DFT results

Formula; Case; Functional; Remark; Result
wurtzite beryllium monoxide; neutral O monovacancy, neutral; HSE06; this method missed its lab check; formation energy referenced to half an isolated O2 molecule 7.68 eV
fluorite-type strontium dichloride; neutral Cl monovacancy, neutral, unpaired electrons: 1; r2SCAN; this method missed its lab check; formation energy referenced to half an isolated Cl2 molecule 4.85 eV
rock-salt lithium iodide; neutral I monovacancy, neutral, unpaired electrons: 1; CCSD(T) embedded in RPA+; this method missed its lab check; formation energy referenced to half an isolated I2 molecule 4.27 eV
magnesium monoxide; neutral O monovacancy, neutral; HSE06; this method missed its lab check; formation energy referenced to half an isolated O2 molecule 6.98 eV
rock-salt rubidium iodide; neutral I monovacancy, neutral, unpaired electrons: 1; RPA+ on r²SCAN's orbitals; this method missed its lab check; formation energy referenced to half an isolated I2 molecule 4.14 eV
rock-salt sodium fluoride; Schottky reaction creating one anion and one cation vacancy; HSE06; -; defect formation energy (components far apart, each fully charged) 2.82 eV
orthorhombic disilicon dinitride oxide; neutral O monovacancy, neutral; r2SCAN; this method missed its lab check; formation energy referenced to half an isolated O2 molecule 5.88 eV
NaCl; Schottky pair, rock-salt; RPA+ on HSE06's orbitals; -; defect formation energy (components far apart, each fully charged) 2.31 eV
lithium fluoride; neutral F monovacancy, neutral, unpaired electrons: 1; RPA+ on HSE06's orbitals; not checked against measurements; formation energy referenced to half an isolated F2 molecule 7.63 eV